{"compound": "ZrTe5", "space_group": "Cmcm", "system": "Bi substituting for Zr, 1 in 6", "method": "HSE06+D3(BJ)", "remark": "doubtful", "substitution energy [eV]": 4.30}
{"compound": "Ba₂AgB₂O₆", "space_group": "C2/m", "system": "Ge at the B position (Ge_{B}), 1 in 6", "method": "rMS-RPBEl", "remark": "doubtful: it includes the strain energy of another functional's geometry", "substitution energy [eV]": 1.98}
{"compound": "chalcopyrite CuBS₂", "system": "Se at the S position (Se_{S}), 1 in 16", "method": "SOGGA", "remark": "doubtful: it includes the strain energy of another functional's geometry", "substitution energy [eV]": 0.69}
{"compound": "Cu3Sn", "space_group": "P63/mmc", "system": "Sb substituting for Cu, 1 in 18", "method": "vdW-DF-cx", "remark": "doubtful: it includes the strain energy of another functional's geometry", "substitution energy [eV]": 1.71}
{"compound": "Ba2Pt3Ga", "space_group": "Pmm2", "system": "Si substituting for Ga, 1 in 4", "method": "LDA", "remark": "doubtful: it includes the strain energy of another functional's geometry", "substitution energy [eV]": -0.43}
{"compound": "LiNbO3-type ZnSnO₃", "system": "Re at the Zn position (Re_{Zn}), 1 in 8", "method": "LDA", "remark": "doubtful: it includes the strain energy of another functional's geometry", "substitution energy [eV]": 4.11}
{"compound": "L12 Pt₃Al", "system": "Ga at the Pt position (Ga_{Pt}), 1 in 24", "method": "AM05", "remark": "doubtful: it includes the strain energy of another functional's geometry", "substitution energy [eV]": -0.84}
{"compound": "LaYIn6", "space_group": "P4/mmm", "system": "Sr substituting for La, 1 in 4", "method": "r²SCAN+SOC", "substitution energy [eV]": 0.89}